DFT results

The N-vacancy pair (N_C–V_Si) in 3C-SiC (space group #216) (3C, charge state 0, S = 3/2, approx. C_3v symmetry) was studied in r2SCAN on HSE06 geometries (remark: a state with opposed spins is lower; not HSE06's ground state), where its spin population summed over all C atoms equals 2.81 electrons, its spin population summed over all N atoms equals 0.07 electrons and its spin population summed over all Si atoms equals 0.12 electrons.
Within r2SCAN+rVV10, Cl-substituted, OH-terminated amorphous SiO₂ (rearranged, 0.7 OH nm⁻² replaced) (A = 1.45 nm² per surface cell) (remark: one patch of a glass that a learned potential made) is found to have a pre-modification mean Bader charge of surface Si that becomes bonded to 1 added Cl of 3.35 e, a mean net atomic charge (Bader) after modification, surface Si with 1 added Cl neighbors of 3.29 e, a pre-modification average Si–O back-bond distance (bonds that remain unbroken) at surface Si sites that bind 1 added Cl of 1.634 Å and a ⟨d(Si–O)⟩ of the intact back bonds after modification for surface Si bonded to 1 of the added Cl atoms of 1.626 Å.
the cleavage of adsorbed BH₂OC(CF₃)(CHC(CF₃)(O)) into surface-bound hexafluoroacetylacetonate and BH₂ on the (211) face of iridium (hfac: hexafluoroacetylacetonate) was studied in optB88-vdW//rev-vdW-DF2 (remark: not checked against measurements; a bond is so stretched that an adsorbate may be little more than its pieces), where its reaction energy at infinite separation of the adsorbed species equals -0.06 eV.
the oxidative addition RhCl(PF₃)₂(g) + CH₄(g) → RhH(CH₃)Cl(PF₃)₂(g) was studied in transition-state theory with Eckart tunneling on r2SCAN-D4//ωB97X-D3(BJ) (remark: the same calculation in ωB97M-V missed its lab check on rates; part of the path wasn't followed, so the barrier may be higher; may be far slower at low pressure), where its log10(k∞/cm³ molecule⁻¹ s⁻¹) at 100 °C equals -20.9, its log10(k∞/cm³ molecule⁻¹ s⁻¹) at 200 °C equals -19.2, its log10(k∞/cm³ molecule⁻¹ s⁻¹) at 300 °C equals -18.1 and its log10(k∞/cm³ molecule⁻¹ s⁻¹) at 400 °C equals -17.2.
the gas-phase reaction Al(dmap)I2 → Al(CH3N(CH2)CH3)I2 + CH3CHO (dmap: 1-dimethylamino-2-propoxide) was studied in CCSD(T)//PBE0-D3(BJ) (remark: the same calculation in ωB97M-V missed its lab check on main-group barriers; the saddle lies below the separated products), where its transition-state enthalpy relative to reactants at 298 K, one step equals 270.0 kJ mol⁻¹.
CaCu5-type YCu₅ (space group #191) was studied in LAK (remark: not checked against measurements), where its G/A (ballistic) across (0001) equals 0.978 ×10¹⁵ S/m², its G/A (ballistic) across (101̄0) equals 0.597 ×10¹⁵ S/m², its G/A (ballistic) across (112̄0) equals 0.629 ×10¹⁵ S/m², its G/A (ballistic) across (101̄1) equals 0.888 ×10¹⁵ S/m² and its orientation-averaged ballistic conductance per unit area equals 0.781 ×10¹⁵ S/m².
Within r2SCAN+rVV10, a free-standing (101) film of 8 cation layers cut from tetragonal (P42/nmc) HfO2 (indexed on a 3.6 × 3.6 × 5.2 Å cell, with 4 × (O replaced by 2 F) on each face per 45 Å² cell) (remark: not checked against measurements; it may have no barrier to the lower form; only metastable) is found to have a layer-averaged bond length for cation layer 1 (layer 1 at the face with the higher vacuum level) of 2.102 Å, a layer-averaged bond length for cation layer 2 (layer 1 at the face with the higher vacuum level) of 2.118 Å, a layer-averaged bond length for cation layer 3 (layer 1 at the face with the higher vacuum level) of 2.138 Å, a layer-averaged bond length for cation layer 4 (layer 1 at the face with the higher vacuum level) of 2.141 Å, a layer-averaged bond length for cation layer 5 (layer 1 at the face with the higher vacuum level) of 2.140 Å and a layer-averaged bond length for cation layer 6 (layer 1 at the face with the higher vacuum level) of 2.135 Å.
Within r²SCAN, fcc Cu Σ11 (113)[11̄0] symmetric tilt grain boundary containing Co solute (one Cu atom replaced by solute per 0.85 nm² of GB, 2.2 Å from the boundary plane) (remark: this method missed its lab check) is found to have an impurity segregation energy with respect to the substitutional position in bulk Cu (negative = attractive) of 0.00 eV.
Within LAK on r2SCAN geometries, an O atom (bonded to 4 In; 3.14 Å from the defect) at an O vacancy holding one H (charge +1; as H on metal; the missing O was bonded to 3 In and 1 Zn; nearest metals Zn at 2.0 Å, In at 2.2 Å, In at 2.5 Å, In at 2.5 Å and In at 3.6 Å) in amorphous indium gallium zinc oxide with an atomic ratio of In:Ga:Zn = 3:1:2 (remark: such values missed their lab check; a learned potential made the glass) is found to have an oxygen-17 quadrupolar coupling C_Q of 2.46 MHz.
the reaction H2O* + Cl* → HCl* + OH* on Al/Ni-terminated NiAl(110) was studied in optB88-vdW//rev-vdW-DF2 (remark: the same calculation in rev-vdW-DF2 missed its lab check; a lower minimum lies just before the saddle), where its barrier height from the separately adsorbed reactants equals 0.72 eV.
An In atom (neighbours O at 2.03, 2.16, 2.22 and 2.32 Å; H at 1.89 and 2.45 Å; nearest metal In at 3.13 Å; 1.89 Å from the defect) at an O vacancy holding two H (charge 0; as two H on metals; the missing O was bonded to 2 In and 1 Zn; nearest metals In at 2.0 Å, In at 2.4 Å, Zn at 3.2 Å, Ga at 3.3 Å and Ga at 3.6 Å) in amorphous form of InGaZnO₄ was studied in LAK on r2SCAN geometries (remark: such values missed their lab check, which had only other elements; a learned potential made the glass), where its ¹¹⁵In nuclear quadrupole coupling constant (C_Q) equals -341 MHz and its electric-field-gradient (EFG) asymmetry η equals 0.38.
Within r2SCAN + spin-orbit coupling, CsCl-type ScRu (remark: not checked against measurements) is found to have a squared Drude plasma energy of 55.8 eV².
Within r2SCAN+rVV10//rev-vdW-DF2, Al(N(CH₃)₂)Cl* → AlCl* + N(CH₃)₂* on the Al-terminated Al₃Ta(110) surface (remark: the same calculation in rev-vdW-DF2 missed its lab check) is found to have a forward activation barrier from the adsorbed reactant of 1.24 eV.
Within r²SCAN, the C-H pair (C_O–Hᵢ) in corundum (Al₂O₃) (C1-symmetric defect with net charge -1) is found to have a length of the defect's C-H bond of 1.080 Å and a net integrated spin magnetization of 0 Bohr magnetons.
Within ωB97M-V with measured sublimation enthalpies and rev-vdW-DF2's formation energy of the solid, the reaction 5 Nb(CH3)3Cl2(g) + 3 SiCl4(g) + 37/2 H2(g) → Nb5Si3(s) + 15 CH4(g) + 22 HCl(g) (remark: this method missed its lab check) is found to have a change in enthalpy on reaction, ΔH, at 298 K of -6.12 eV.
the Ca + Ru system (two neutral atoms in free space) (unrestricted formalism, lowest electronic state obtained) was studied in scalar-relativistic r2SCAN, where its spin-squared expectation value ⟨S²⟩ at 1.2 Å equals 0.00, its spin-squared expectation value ⟨S²⟩ at 1.3 Å equals 0.00, its spin-squared expectation value ⟨S²⟩ at 1.4 Å equals 0.00, its spin-squared expectation value ⟨S²⟩ at 1.5 Å equals 0.00, its spin-squared expectation value ⟨S²⟩ at 1.6 Å equals 0.00 and its spin-squared expectation value ⟨S²⟩ at 1.8 Å equals 2.01.
SiN* dissociation to N* and Si* on Si-terminated PtSi(011) (indexed with b < a < c) was studied in RPBE//rev-vdW-DF2 (remark: not checked against measurements; the surface itself rearranges), where its reaction energy at infinite separation of the adsorbed species equals 0.92 eV.
Within PBEsol on r2SCAN geometries, vacancy-assisted W migration in CuAl₂ (space group #140) (at an Al lattice site with a paired Al vacancy, rich limits bounded by the pure elements or by spontaneously forming vacancies, no competing compounds included) (remark: the same calculation in r2SCAN missed its lab check; diffusion in real samples may be far faster) is found to have a diffusion activation energy at the equilibrium vacancy concentration under Cu-rich conditions of 2.18 eV and a diffusion activation energy at the equilibrium vacancy concentration under Al-rich conditions of 2.44 eV.
A Sc atom occupying a Ga lattice site in wurtzite GaN (space group #186) (defect charge q = 0, orientation-averaged) was studied in PBEsol (partly with r2SCAN force constants) + T-matrix and Boltzmann transport (remark: the same calculation in r2SCAN missed its lab check; from a small supercell, whose images affect the defect strongly), where its n_defect for a 10% reduction in κL at 300 K equals 2.7e+19 cm^-3 and its n_defect for a 50% reduction in κL at 300 K equals 3.4e+20 cm^-3.
one Na atom on free-standing monolayer 1T-TiS2 with two S vacancies, one in each face and as close as they can be (at the transition state for passing through) was studied in r2SCAN+rVV10, where its out-of-plane distance from the centre plane of the sheet equals 0.73 Å, its Bader partial charge of sodium equals 0.86 e, its local magnetic moment on the Na atom from Hirshfeld partitioning equals 0.00 Bohr magnetons, its total spin moment of the cell equals 3 Bohr magnetons, its d_min(Na–S) equals 2.80 Å and its d_min(Na–Ti) equals 2.93 Å.
Within r2SCAN+rVV10, EtSH adsorbed on Ru(0001), with a quarter layer of O in hcp hollows (2×2) (not dissociated, surface concentration 0.99E14 cm-2) is found to have a shortest interfacial S-Ru bond, adsorbate S to substrate Ru of 2.39 Å, a shortest H···O hydrogen-bond distance (adsorbate S-H donor) of 2.20 Å and a largest change in d(S–C) from the free to the adsorbed molecule of 0.019 Å.
The mean line of the regular O atoms inside the amorphous SiO2 in a stack of SiO₂ on a 4H-SiC(112̄0) substrate was studied in PBEsol on HSE06 geometries (remark: one small model of the interface), where its site-to-site standard deviation of the initial-state O 1s binding energy shift equals 0.13 eV.
monoclinic Hf₀.₅Zr₀.₅O₂ of space group P21/c doped with Al at a 12.5% cation-site fraction and F at a 6.25% anion-site fraction (zero stress, one Hf₁₄Zr₁₄Al₄O₆₀F₄ special quasirandom structure (SQS)) was studied in r2SCAN+rVV10 (remark: not checked against measurements; a more distorted form of the stress-free polar phase is lower), where its energy relative to the polar orthorhombic Pca2_1 phase equals -44.1 meV per formula unit.
An O atom (neighbours Ga at 1.86 Å (which has 5 O), Zn at 1.90 Å (4 O), Zn at 1.92 Å (3 O); 5.41 Å from the defect) at an O vacancy holding one H (charge 0; as H on metal; the missing O was bonded to 2 Ga and 1 Zn; nearest metals Zn at 1.8 Å, Ga at 1.8 Å, Ga at 2.4 Å, Ga at 3.0 Å and Ga at 3.3 Å) in amorphous gallium zinc oxide with an atomic Ga:Zn ratio of 2:1 was studied in LAK on r2SCAN geometries (remark: a learned potential made the glass; this form is never the stable one in HSE06), where its local s spin magnetization inside the PAW sphere equals 0.007 electrons and its p component of the local spin magnetization in the PAW sphere equals 0.049 electrons.